Calculated properties

ScBiTe3 in R3m, 2D sheet, number of layers: 2 by r²SCAN (remark: doubtful) → VBM depth below vacuum 5.45 eV
Sc3Mg5 in Cmmm by HSE03 → density of states N(E) averaged over approximately EF ± 0.4 eV 0.689 states/eV per atom
Hf3TaSe8 in P-3m1, neutral Hf vacancy (site 2 of 2), 36-atom cell by r2SCAN+D3(BJ) → density of states N(E) averaged over approximately EF ± 0.4 eV 0.422 states/eV per atom
Sn3TiSr (11-20) surface in P63/mmc, 6.9 Å slab by HISS → density of states N(E) averaged over approximately EF ± 0.2 eV 0.459 states/eV per atom
AlAgZr in P-6m2 by SevenNet-0 (machine-learned potential) (remark: doubtful: it relaxed to a cell whose proportions differ from the given one's by over 8%) → enthalpy of formation -0.30 eV per atom
NaCl-type gallium nitride (1 1 0) surface, 10.5 Å slab by r²SCAN → CBM depth below vacuum 4.80 eV; vs experimental value: GaN (P63mc): electron affinity = 4.11 eV
NiVLaP2 in I-4m2 by vdW-DF (remark: doubtful: it includes the strain energy of another functional's geometry) → enthalpy of formation -0.94 eV per atom
SnZrSe4, Ga atom occupying a Sn lattice site in a sheet, 25% Ga doping by optB86b-vdW → work function Φ 6.17 eV
Ta4CS5 in C2/m by r²SCAN → minimum nearest-neighbour distance 2.101 Å
PdZrAs in P63/mmc, Ti atom occupying a Zr lattice site (site 1 of 2), site fraction 1/16 by r²SCAN → length of lattice vector a 4.179 Å, unit cell dimension c 14.16 Å, avg. dopant–NN distance (14 neighbors) 3.083 Å, volumetric strain based on volume per atom -0.529 %
Ti3Sc (0 0 1) surface in Pmmn, 20.9 Å slab by r²SCAN → mean nearest-neighbour (NN) spacing 2.869 Å, z_max − z_min of the slab's atomic positions 19.74 Å, minimum nearest-neighbour distance 2.770 Å
La2Ir4NiGe3 in P-4m2, Ag substituting for Ir (site 2 of 3), 1 in 12 by HSE06 → density of states N(E) averaged over approximately EF ± 0.4 eV 0.476 states/eV per atom
PdSnSe4, sheet by HSE06 → CBM depth below vacuum 4.96 eV
Mn3Hf2Ge in R-3m, neutral Hf vacancy defect, supercell of 24 atoms by PBEsol (remark: doubtful: the cells may be in different spin or electronic states, so their differences needn't come from the stated change) → degree of spin polarisation around EF 5.89 %, total magnetic moment per cell 1.202 μB, largest atomic spin magnetic moment 0.573 μB
Hg3MgSeTe3 in R3m, S atom occupying a Te lattice site (next to 1 Hg and 3 Mg), site fraction 1/12 by PBEsol → substitutional energy -0.74 eV
Mg8La in I4/mmm, (110) surface, 6.8 Å film by r²SCAN → mean nearest-neighbour (NN) spacing 3.183 Å, z_max − z_min of the slab's atomic positions 4.723 Å, minimum nearest-neighbour distance 3.084 Å
Mn3Ge in I4/mmm by WC → density of states N(E) averaged over approximately EF ± 0.4 eV 0.658 states/eV per atom, degree of spin polarisation around EF -41.31 %, largest atomic spin magnetic moment 2.569 μB; vs experimental value: ordered moment = 1.7 μB (D0_22, for Mn, 298 K, composition Mn3.4Ge, site II, alternative solution)
AuPtFe2, (110)-oriented slab, ≈8 Å thick, Au → Li substitution at the outermost Au sites by r²SCAN → computed VBM–CBM gap 0.00 eV
ordered Fe3Sn0.5Si0.5 in P4/mmm, Mn atom occupying a Fe lattice site (8-fold site), site fraction 1/24 by PBEsol → length of lattice vector a 3.973 Å, unit cell dimension c 5.943 Å, avg. dopant–NN distance (8 neighbors) 2.407 Å, volumetric strain based on volume per atom -0.166 %
ordered Mg0.5Zn0.5Sc (1 1 0) surface in P4/mmm, 9.4 Å slab by r²SCAN → specific surface energy 1.29 J/m^2
Ni2PdP (0 0 1) surface in Cmcm, 9.7 Å slab by SCAN+rVV10 (remark: doubtful: it includes the strain energy of another functional's geometry) → specific surface energy 2.32 J/m^2
TaScS4 in P2/m, 2D sheet, 1 monolayer by rev-vdW-DF2 → VBM depth below vacuum 6.19 eV
VMgN2 (10-10) surface in R-3m, 5.0 Å slab by PBEsol → density of states N(E) averaged over approximately EF ± 0.2 eV 0.187 states/eV per atom, degree of spin polarisation around EF 34.95 %, largest atomic spin magnetic moment 0.953 μB
Na4UO5 in I4/m, neutral O vacancy (5-fold site), 40-atom cell by PBEsol → max. displacement of host atoms 0.273 Å